DFT results

compound; symmetry; system; functional; remark; result
the gas-phase ion-pair formation e⁻ + GaOCl → GaO⁺ + Cl⁻ + e⁻; -; -; r²SCAN-D4//ωB97X-D3(BJ); not checked against measurements; thermodynamic threshold energy at 0 K 10.08 eV
beta-trisilicon tetranitride; -; H_i–B_Si center, charge 0, C1 symmetry, local vibrational mode: the 2nd highest of 4, a bend or wag of H across its bond to N; r2SCAN meta-GGA; -; "¹¹B→¹⁰B isotope shift of the harmonic frequency for the defect's B atom 4.2 cm^-1; isotopic shift in harmonic frequency on replacing ¹⁴N with ¹⁵N at a site 1.01 Å from the defect's H -7.5 cm^-1"
molybdenum monophosphide; P-6m2, hexagonal; free-standing 0.84 nm thick (10-10) film, 6-atomic-layer slab with inequivalent surfaces, ordered H overlayer adsorbed on the P-terminated top at a coverage of 9.7 atoms nm⁻², current in the [0001] direction at 300 K, from atomic-sphere projections; r2SCAN meta-GGA; -; "fraction of the ballistic conductance carried by the adsorbed H atoms 0.2 %; proportion of the total ballistic conductance G_bal in atomic plane 1 from the top (a plane of phosphorus) 1.1 %; proportion of the total ballistic conductance G_bal in atomic plane 2 from the top (a plane of molybdenum) 39.5 %; proportion of the total ballistic conductance G_bal in atomic plane 3 from the top (a plane of phosphorus) 2.1 %; proportion of the total ballistic conductance G_bal in atomic plane 4 from the top (a plane of molybdenum) 15.7 %; proportion of the total ballistic conductance G_bal in atomic plane 5 from the top (a plane of phosphorus) 2.2 %"
Ru(CH3C(CH2)CC(CH2)CH3)(EtCp) adsorbed on Ru(10-11); -; -; optB88-vdW//rev-vdW-DF2; "the same calculation in rev-vdW-DF2 missed its lab check; some starts fell apart, so it may be short-lived"; formation energy relative to Ru(s), CH4(g) and H2(g) 10.08 eV
Mo5 on F-terminated α-Al2O3(0001) (bridging F density 15.3 nm⁻²); -; -; r²SCAN+rVV10; "this method missed its lab check; reactions weren't searched for, so a lower one may exist"; energy difference E(surface bonds broken) − E(lowest intact form) -0.87 eV
amorphous In-Zn-O with In:Zn = 1:1; -; "O atom (neighbours In at 2.10 Å (which has 5 O), Zn at 2.11 Å (4 O), In at 2.17 Å (6 O), In at 2.25 Å (5 O); 2.44 Å from the defect) at an O vacancy holding two H (charge +1; as two H on metals; the missing O was bonded to 2 In and 1 Zn; nearest metals Zn at 1.8 Å, In at 2.1 Å, In at 2.2 Å, In at 3.2 Å and In at 3.4 Å)"; LAK on r²SCAN geometries; "a learned potential made the glass; the structure isn't a minimum in HSE06; this form is never the stable one in HSE06"; "s-orbital spin population in the atom's PAW sphere 0.002 electrons; p-orbital spin population in the atom's PAW sphere 0.064 electrons"
gas-phase dissociative electron attachment e⁻ + SiMe2F(NHSiMe3) → SiMe2F + NHSiMe3⁻; -; -; B2GP-PLYP-D3(BJ)//ωB97X-D3(BJ); not checked against measurements; thermodynamic threshold energy at 0 K 3.36 eV
vacancy of B in free-standing monolayer h-BN; -; -; HSE06 hybrid DFT; such sites, shapes and spins missed their lab check; "total magnetic moment (spin only) in charge state -1 2 Bohr magnetons; total magnetic moment (spin only) in charge state -2 1 Bohr magnetons"
InGaZnO4 in a low-density amorphous state at 4.75 g/cm³; -; "O atom (bonded to 2 In, 1 Ga and 1 Zn; 3.60 Å from the defect) at interstitial H (charge +1; as a hydroxyl; nearest metals Zn at 2.5 Å, Ga at 2.6 Å, Zn at 2.6 Å, In at 2.6 Å and In at 2.8 Å)"; LAK on r²SCAN geometries; "such values missed their lab check; a learned potential made the glass"; ¹⁷O quadrupolar coupling constant C_Q -1.96 MHz
gas-phase reaction SnBr4 + H2S → SnBr3(SH) + HBr; -; -; PBE0-D3(BJ); -; "imaginary frequency of the transition state (absolute value) 422 cm^-1; d_TS(S-H), breaking bond 1.593 Å; d_TS(Sn-Br), breaking bond 2.905 Å; R_TS(Br-H) for bond formation 1.740 Å; R_TS(Sn-S) for bond formation 2.537 Å"
bare, unpassivated (001) surface of the C54 polymorph of TiSi2; -; "surface Si atom (bonded to 2 Si and 2 Ti, and to N of the adsorbate; 0.2 Å above the adsorbate-free surface's top heavy atom) beside intact adsorbed N2, adsorption density 0.64 nm⁻²"; RPBE ΔSCF on r²SCAN+rVV10 geometries; "its lab check passed, but had no case like this; the thin slab distorts; the surface is metastable, as it has a lower form; a bond of the surface opens"; "Si 2p3/2 binding energy (referenced to the Fermi level, calibrated to one measured line) 99.61 eV; ΔE_B(Si 2p3/2) relative to the substrate line 0.53 eV"
SiO2 on Si(001) (model 2); -; "Si atom (bonded to 4 Si at 2.33 to 2.36 Å; 2.6 Å from the defect's centre; 6.5 Å into the Si from the interface) at interstitial H (charge -1; 9.1 Å into the Si from the interface) in a stack"; HSE06 ΔSCF; "atoms' shifts narrowly missed their lab check; one small model of the interface; the frozen core made Si's shifts 12% too large in test molecules"; ΔBE (Si 2p, same atom, with defect minus without) -0.59 eV
fcc Al symmetric tilt Σ5 (210)/[001] GB with Pb solute; -; 1 solute atom per 0.89 nm²; r2SCAN meta-GGA; only its sign was checked against measurements; "solute-induced change in the work of separation per solute atom in the Rice-Wang model, lowest-energy site on either fracture surface (negative = embrittling) -1.14 eV; work of separation with solute minus that without, per area (solute at the most stable site of either fracture surface) -0.20 J m⁻²"
HNMe2 adsorbed on bare Pt(111); -; coverage 0.94 per nm², intact; r²SCAN+rVV10; -; "deformation energy of the surface 0.09 eV; E_def(adsorbate) 0.05 eV; interaction energy of the strained adsorbate and surface in the distortion/interaction analysis -1.84 eV; ΔE_c,nl on adsorption (nonlocal dispersion term) -0.41 eV"
δ-Ni2Si(100) (axes b < a < c), Ni-terminated: cyclo[C(CH2CH3)CH2CH2CH2CH]* → cyclo[C(CH2CH3)CH2CH2CHCH]* + H*; -; -; rev-vdW-DF2; -; "d_TS(C-H), breaking bond 1.63 Å; TS imaginary mode frequency with a frozen slab (absolute value) 854 cm^-1; net QTAIM charge on the adsorbate in the transition state -0.21 e; ΔE_ZPE‡ for the forward reaction -0.16 eV"
wurtzite GaN; P63mc; N on Ga's site, charge 0, atom: Ga with 4 N at 1.84 to 1.97 Å, 3.4 Å from the defect; r²SCAN ΔSCF; such values missed their lab check, which had only other elements; "Ga 2p core-electron binding energy shift (ΔCEBE) relative to the pristine lattice -0.57 eV; Ga 2p initial-state CLS vs. defect-free bulk -0.55 eV; final-state term of the Ga 2p CLS (referenced to the defect-free bulk) -0.02 eV"
orthorhombic (Pca2_1) Hf0.5Zr0.5O2(001) ferroelectric capacitor with O-terminated RuO2(100) electrodes at zero bias; -; 8 cation planes thick, ordered alloy, rutile RuO2 strained to fit the film, abrupt single-domain model, polarization counted from cubic fluorite, polarized from bottom to top, with one O moved from the film's outermost layer into the electrode at the bottom interface, one per 79 Å², neutral cell; spin-polarized r²SCAN+rVV10 on geometries relaxed without spin; "not checked against measurements; includes a change in the film far from the defect; an unfinished lab check has two electrodes in the wrong order; the film became distorted at an interface"; total-energy change for uptake of that oxygen atom by the electrode 4.11 eV
gas-phase electron-impact dissociative ionization NbOBr2 + e⁻ → O⁺ + NbBr2 + 2e⁻; -; -; CCSD(T)//ωB97X-D3(BJ); "not checked against measurements; some of this molecule's thresholds have a large triples correction"; thermodynamic threshold energy at 0 K 20.97 eV
monoclinic HfO2; P21/c; Al on Hf's site, charge 0, spin 1/2, about C1 symmetry, nucleus: Hf with 7 O at 2.03 to 2.29 Å, 2.29 Å from the atom with the most spin; PBEsol on HSE06 geometries; a lower, rearranged state exists; ∫(ρ↑ − ρ↓) dV over the atom's Voronoi cell -0.009 electrons
gaseous SiI2; -; name: diiodosilylene; ωB97M-V//ωB97X-D3(BJ); -; "energy change on structural relaxation of the cation after vertical ionization -0.31 eV; energy change of the anion on relaxation from the neutral geometry -0.27 eV"
CCHCH2CCCHCHC* → CCH2CHC* + CCHCHC* on Ir(111); -; -; harmonic transition-state theory on RPBE//rev-vdW-DF2; -; "log₁₀ of the forward rate constant k_f (s⁻¹) at 200 °C -2.7; log₁₀ of the forward rate constant k_f (s⁻¹) at 300 °C 0.2; log₁₀ of the forward rate constant k_f (s⁻¹) at 400 °C 2.1; log10(k_rev/s⁻¹) at 300 °C, per site at unit coverages 0.5"
dissociation of adsorbed Al(CH3)2Br into adsorbed Al(CH3)2 and Br on Mo(111); -; -; optB88-vdW//rev-vdW-DF2; the same calculation in rev-vdW-DF2 missed its lab check; "intrinsic activation energy of the surface step, from the adsorbed reactant 0.16 eV; energy of the activated complex relative to the reactant in the gas phase -3.07 eV"
hafnium zirconate; P-1, triclinic; W_i center, alloy with an ordered atomic arrangement; DD-RSH-CAM; "a lower state may be missing; spin-orbit coupling matters here, and is left out; less sure for a partly filled d or f shell; an unsure finite-size correction; this method missed its lab check"; "(6+/5+) thermodynamic transition level above the valence band edge 1.58 eV; (6+/5+) thermodynamic transition level below the conduction band edge 4.93 eV"
gaseous Ti(O)H; -; name: hydridooxotitanium; binary-encounter-Bethe (BEB) theory on Hartree-Fock orbitals with an ωB97M-V threshold; "not checked against measurements; its ionization threshold is unsure; Hartree-Fock's electronic state may differ from DFT's"; "10 eV total electron ionisation (EI) cross-section 0.507 Å²; 12 eV total electron ionisation (EI) cross-section 1.06 Å²; 15 eV total electron ionisation (EI) cross-section 2.21 Å²; 20 eV total electron ionisation (EI) cross-section 3.71 Å²; 30 eV total electron ionisation (EI) cross-section 5.36 Å²; 50 eV total electron ionisation (EI) cross-section 6.43 Å²"